HSE06 gives Ga substituting for Pt in Sr3CoPtO6 in R-3c (1 in 4) a calculated energy gap between occupied and unoccupied states of 0.574 eV, a total spin magnetic moment of the cell of 13 μB and a maximum local spin moment of 2.844 μB.
SG4 gives Pb substituting for Sn in Sc3BSn in R-3m (1 in 7) a calculated energy gap between occupied and unoccupied states of 0.000 eV.
r2SCAN+rVV10 gives Cd substituting for In (site 2 of 4) in In3GaAs4 in Amm2 (1 in 12) a calculated energy gap between occupied and unoccupied states of 0.000 eV.
BEEF-vdW predicts that a zirconium-for-yttrium substitution (6-fold site) in rhombohedral FeY7I12 in R-3, #148 (on 1 of 14 sublattice sites) has a calculated energy gap between occupied and unoccupied states of 0.000 eV.
HSE06 gives Si substituting for Bi in a sheet of SrBiSe2F (1 in 4) a calculated energy gap between occupied and unoccupied states of 0.000 eV.
r2SCAN+D3(BJ)-ATM gives the neutral indium vacancy (site 1 of 5) in orthorhombic ordered In0.875Ga0.125Sb in Pmm2, #25 (32-atom host supercell) a calculated energy gap between occupied and unoccupied states of 0.000 eV.
ωB97X predicts that the neutral magnesium vacancy (site 2 of 2) in monoclinic SnMg2SiN4 in P21, #4 (32-atom host supercell) has a calculated energy gap between occupied and unoccupied states of 6.198 eV, a total spin magnetic moment of the cell of 2 μB and a maximum local spin moment of 0.593 μB.
HSE06 gives Mg substituting for Na (site 1 of 2) in NaSe2 in I-42d (1 in 16) a calculated energy gap between occupied and unoccupied states of 0.000 eV.
optPBE-vdW predicts that a tin-for-phosphorus substitution in trigonal GaInPSb in P3m1, #156 (on 1 of 9 sublattice sites) has a calculated energy gap between occupied and unoccupied states of 0.000 eV.
LDA gives a neutral Cd interstitial in MgCd2SeTe2 in C2 (24-atom cell) a calculated energy gap between occupied and unoccupied states of 0.000 eV.
HSE06 predicts that a selenium-for-arsenic substitution in orthorhombic CrAs2 in Pnn2, #34 (on 1 of 24 sublattice sites) has a calculated energy gap between occupied and unoccupied states of 0.000 eV.
SCAN+rVV10 gives a neutral Pd interstitial in HfPdSi in Pnma (24-atom cell) a calculated energy gap between occupied and unoccupied states of 0.000 eV.
HSE06 gives a dysprosium-for-scandium substitution in cubic Ni2Sc2O7 in Fd-3m, #227 (on 1 of 8 sublattice sites) a calculated energy gap between occupied and unoccupied states of 1.277 eV, a total spin magnetic moment of the cell of 5 μB and a maximum local spin moment of 4.911 μB.
LDA gives a silver-for-gallium substitution in cubic GaSb (dopant: Ag, 6.25%) a calculated energy gap between occupied and unoccupied states of 0.000 eV.
evGW0@r2SCAN gives a vanadium-for-germanium substitution in alpha-PbO2-type GeO2 (on 1 of 8 sublattice sites) a calculated energy gap between occupied and unoccupied states of 2.412 eV.
HISS gives Ga substituting for Ni in NiC2N2S2 in C2/m (1 in 4) a calculated energy gap between occupied and unoccupied states of 1.607 eV, a total spin magnetic moment of the cell of 5 μB and a maximum local spin moment of 1.641 μB.
rMS-RPBEl predicts that tetragonal BiAgBa in P4/nmm, #129 has a calculated energy gap between occupied and unoccupied states of 0.000 eV.
HSE06 gives In6PSb5 in Cm a calculated energy gap between occupied and unoccupied states of 0.149 eV.
PBEsol gives AuGa5Te8 in C2 a calculated energy gap between occupied and unoccupied states of 0.000 eV.
DSH gives C substituting for Si in stannite Cu2ZnSiTe4 in I-42m (1 in 5) a calculated energy gap between occupied and unoccupied states of 0.936 eV.
LDA predicts that a neutral Ge-on-Se antisite (site 1 of 3) in SnGe6Se3Te4 in Cm (56-atom cell) has a calculated energy gap between occupied and unoccupied states of 0.000 eV.
BEEF-vdW gives tetragonal In6P2As3Sb in P-4m2, #115 a calculated energy gap between occupied and unoccupied states of 0.000 eV.
r2SCAN+SOC predicts that In4GaAlSb6 in P3m1 has a calculated energy gap between occupied and unoccupied states of 0.000 eV.
HLE16 gives the neutral phosphorus vacancy (site 5 of 5) in trigonal Al5GaP5As in P3m1, #156 (48-atom host supercell) a calculated energy gap between occupied and unoccupied states of 0.000 eV.
PBE0 gives a carbon-for-nitrogen substitution in trigonal Ba3Si6N2O12 in P-3, #147 (on 1 of 4 sublattice sites) a calculated energy gap between occupied and unoccupied states of 3.583 eV, a total spin magnetic moment of the cell of 1 μB and a maximum local spin moment of 0.370 μB.
rev-vdW-DF2 predicts that a neutral S-on-Mo antisite (next to 6 S) in Mo3Re2S7Te3 in Cm (30-atom cell) has a calculated energy gap between occupied and unoccupied states of 0.000 eV.
HSE06 gives a nickel-for-lithium substitution in tetragonal CuLi2AsS4 in I-42m, #121 (on 1 of 8 sublattice sites) (remark: doubtful) a calculated energy gap between occupied and unoccupied states of 1.070 eV.
LDA predicts that a neutral aluminum-on-antimony antisite (site 2 of 5) in triclinic AlGa5PSb5 in P1, #1 (24-atom host supercell) has a calculated energy gap between occupied and unoccupied states of 0.000 eV.
optB88-vdW gives a tin-for-arsenic substitution in orthorhombic AlIn3P2As2 in Cmm2, #35 (on 1 of 8 sublattice sites) a calculated energy gap between occupied and unoccupied states of 0.000 eV.
DD-RSH-CAM predicts that a tungsten-for-tantalum substitution in monoclinic Ta2BaO6 in C2/m, #12 (on 1 of 12 sublattice sites) has a calculated energy gap between occupied and unoccupied states of 3.888 eV, a total spin magnetic moment of the cell of 1 μB and a maximum local spin moment of 0.817 μB.
HSE06 predicts that a mercury-for-gold substitution in orthorhombic AuFrSe in Cmcm, #63 (dopant: Hg, 12.5%) has a calculated energy gap between occupied and unoccupied states of 0.972 eV, a total spin magnetic moment of the cell of 1 μB and a maximum local spin moment of 0.214 μB.
r2SCAN predicts that neutral fluorine at an interstitial site in monoclinic Sn5PbSe6 in C2/m, #12 (36-atom host supercell) has a calculated energy gap between occupied and unoccupied states of 0.000 eV.